Computed values

SrAg₃Ga₂ (P1̄), neutral silver vacancy (V_Ag) (next to 5 Ag and 4 Ga), 24-atom simulation cell by DFT (PBEsol) → mean outward shift of the defect site's first shell of neighbours -0.186 Å, largest shift of a host atom 1.242 Å
BeCd2ZnS4 (R3m), (11-20) surface, 5.8 Å film by DFT (r2SCAN) → electron affinity 3.69 eV
hexagonal LiO (P63/mmc), Hf substituting for Li (site 2 of 2), 1 in 16 by MVS → net spin moment of the cell 3 μB, largest spin moment on one atom 0.397 μB
VPd₂Zn (P4/mmm), neutral palladium-on-zinc antisite defect (Pd_Zn), 32-atom simulation cell by DFT (PBEsol) → density of states within about 0.4 eV of the Fermi level 0.685 states/eV per atom
HfSnSe2Te2 (P3m1), Cl substituting for Te (next to 3 Sn), 1 in 8 by r2SCAN+D3(BJ) → substitution energy -1.55 eV
Pt₇Sn₃ (C2/m) by N12 → density of states within about 0.2 eV of the Fermi level 0.269 states/eV per atom
Ti₆Pt₇Al₁₆ (Fm3̄m), silicon on the aluminum site (Si_Al) (13-fold site), 1 in every 16 substituted by DFT (PBEsol) → density of states within about 0.4 eV of the Fermi level 0.343 states/eV per atom
In5S7 (C2/m), Te substituting for S (site 3 of 4), 1 in 21 by r2SCAN+SOC → density of states within about 0.4 eV of the Fermi level 0.153 states/eV per atom